formula	case	theory	remark	result
ZnMe2 adsorbed on bare anatase TiO2(101)	molecular adsorbate, areal density 0.86 nm⁻²	ωB97M-V//r²SCAN+rVV10	not checked against measurements	adsorption energy (negative if bound) -0.80 eV
tetragonal HfO2 in P42/nmc with Y at 3.12% and Gd at 3.12% of the cation sites and O vacancies at 1.56% of the O sites for charge neutrality	zero external stress, random alloy modelled by one Hf30YGdO63 SQS	HSE06 on r²SCAN+rVV10 geometries	the same calculation in r2SCAN+rVV10 missed its lab check	total energy relative to the ferroelectric orthorhombic phase (Pca21) 39.2 meV per formula unit